* CdMg4S5 (No. 87): r²SCAN total magnetic moment per atom 0.00 μB per atom
* Ga6Cd2S11 (No. 5): r²SCAN total magnetic moment per atom 0.00 μB per atom